Calculated properties

1. RaBiBS4 (C2/m): r2SCAN + SOC hole-band spin splitting 0.00 meV, VB spin-splitting coefficient α 0.00 eV Å, conduction band spin-splitting energy 0.00 meV, k-linear conduction-band spin-splitting coefficient 0.00 eV Å
2. tetragonal N<sub>2</sub>SrZr (I4<sub>1</sub>/amd, #141): r2SCAN + SOC hole-band spin splitting 0.00 meV, VB spin-splitting coefficient α 0.00 eV Å, conduction band spin-splitting energy 0.00 meV, k-linear conduction-band spin-splitting coefficient 0.00 eV Å
3. triclinic Br<sub>3</sub>HgNa (P-1, #2): r2SCAN + SOC hole-band spin splitting 0.00 meV, VB spin-splitting coefficient α 0.00 eV Å, conduction band spin-splitting energy 0.00 meV, k-linear conduction-band spin-splitting coefficient 0.00 eV Å
4. BaTe2 (C2/m): r2SCAN + SOC hole-band spin splitting 0.00 meV, VB spin-splitting coefficient α 0.00 eV Å, conduction band spin-splitting energy 0.00 meV, k-linear conduction-band spin-splitting coefficient 0.00 eV Å
5. monoclinic As<sub>3</sub>GaO<sub>9</sub> (Cc, #9): r2SCAN + SOC hole-band spin splitting 0.00 meV, conduction band spin-splitting energy 0.00 meV
6. triclinic C<sub>22</sub>H<sub>8</sub>F<sub>14</sub>N<sub>2</sub>O<sub>4</sub> (P-1, #2): r2SCAN + SOC hole-band spin splitting 0.00 meV, VB spin-splitting coefficient α 0.00 eV Å, conduction band spin-splitting energy 0.00 meV, k-linear conduction-band spin-splitting coefficient 0.00 eV Å
7. orthorhombic CuS<sub>3</sub>ScSr (Cmcm, #63): r2SCAN + SOC hole-band spin splitting 0.00 meV, VB spin-splitting coefficient α 0.00 eV Å, conduction band spin-splitting energy 0.00 meV, k-linear conduction-band spin-splitting coefficient 0.00 eV Å
8. orthorhombic C<sub>11</sub>H<sub>18</sub>N<sub>8</sub>O<sub>3</sub> (Pmn2<sub>1</sub>, #31): r2SCAN + SOC hole-band spin splitting 0.00 meV, conduction band spin-splitting energy 0.00 meV
9. RbH3Cl4 (R-3c): r2SCAN + SOC hole-band spin splitting 0.00 meV, VB spin-splitting coefficient α 0.00 eV Å, conduction band spin-splitting energy 0.00 meV, k-linear conduction-band spin-splitting coefficient 0.00 eV Å
10. tetragonal Ca<sub>3</sub>O<sub>12</sub>Se<sub>4</sub>Zn (I4<sub>1</sub>/a, #88): r2SCAN + SOC hole-band spin splitting 0.00 meV, VB spin-splitting coefficient α 0.00 eV Å, conduction band spin-splitting energy 0.00 meV, k-linear conduction-band spin-splitting coefficient 0.00 eV Å
11. tetragonal AgCl<sub>4</sub>Cs<sub>2</sub>Li (P4mm, #99): r2SCAN + SOC hole-band spin splitting 4 meV, VB spin-splitting coefficient α 0.12 eV Å, conduction band spin-splitting energy 0.00 meV
12. tetragonal Cu<sub>2</sub>O<sub>4</sub>Zn (I4<sub>1</sub>/amd, #141): r2SCAN + SOC hole-band spin splitting 0.00 meV, VB spin-splitting coefficient α 0.00 eV Å, conduction band spin-splitting energy 0.00 meV, k-linear conduction-band spin-splitting coefficient 0.00 eV Å